crystal	space group	system	theory	remark	result
SiSTe	R-3m, No. 166	+1.5% (0001) biaxial strain	r2SCAN+D3(BJ)	-	density of states within about 0.2 eV of the Fermi energy 0.323 states/eV per atom; E_strained − E_unstrained 5.217 meV atom⁻¹; mean in-plane stress σ∥ (positive = tensile) 2.422 GPa
NaCO3	R-3c, No. 167	-	DFT-r2SCAN	doubtful: the average over energy may be far from the value at the Fermi level itself, and can even change the other way	density of states within about 0.2 eV of the Fermi energy 0.833 states/eV per atom
Rb2NaCaF6	Fm-3m, No. 225	under 6 GPa	HISS	doubtful: a missing or small moment may come from starting with too little spin, or none	density of states within about 0.2 eV of the Fermi energy 1.281 states/eV per atom
Y3Au2In	P4/mmm, No. 123	-	DFT-PBEsol	-	density of states within about 0.2 eV of the Fermi energy 0.664 states/eV per atom; G_VRH 32.24 GPa; Hill Young's modulus EH 85.40 GPa; elastic stiffness constant C11 111.4 GPa; elastic stiffness constant C12 63.27 GPa; elastic stiffness constant C13 68.44 GPa